Calculated properties

An H atom (neighbours In at 1.75 Å (which has 3 O); nearest O at 2.96 and 3.03 Å) at an O vacancy holding one H (charge +1; as H on metal; the missing O was bonded to 2 In and 1 Zn; nearest metals In at 2.1 Å, Zn at 2.5 Å, In at 2.6 Å, Zn at 2.9 Å and Zn at 3.7 Å) in low-density a-InGaZnO4 (ρ = 4.75 g/cm³) was studied in DFT-r2SCAN (remark: such values missed their lab check, which had only other elements; a learned potential made the glass), where its quadrupolar coupling C_Q(²H) equals 0.062 MHz and its electric field gradient asymmetry parameter equals 0.01. Within HSE06 on r²SCAN geometries, an H atom (neighbours In at 1.80 Å (which has 4 O), In at 2.10 Å (5 O); nearest O at 2.54 and 2.78 Å) at an O vacancy holding two H (charge 0; as two H on metals; the missing O was bonded to 2 In and 1 Zn; nearest metals Zn at 1.9 Å, In at 2.0 Å, In at 2.1 Å, In at 3.1 Å and In at 3.4 Å) in indium zinc oxide (amorphous, 1 In per 1 Zn) (remark: such values missed their lab check, which had only other elements; a learned potential made the glass; includes a lasting rearrangement of the glass) is found to have a quadrupolar coupling C_Q(²H) of 0.065 MHz and an electric field gradient asymmetry parameter of 0.08.